## bare NiSi(010), in the setting Pnma, whose b is the shortest axis, recoil ejection of Ni from the surface, kick along the outward normal to the Ni atom, which has 3 Ni-Ni and 4 Ni-Si bonds to the surface and lies 0.03 Å below the highest atom, 1.13 nm² cell at 0 K, one trajectory after a recoil of 7.637 eV
r2SCAN molecular dynamics results
kinetic energy of the Ni along the normal (at 10.31 fs): 6.94 eV
kinetic energy of the Ni along the normal (at 22.11 fs): 5.55 eV
kinetic energy of the Ni along the normal (at 35.45 fs): 4.29 eV
kinetic energy of the Ni along the normal (at 47.94 fs): 3.40 eV
kinetic energy of the Ni along the normal (at 65.15 fs): 2.38 eV
kinetic energy of the Ni along the normal (at 86.06 fs): 1.49 eV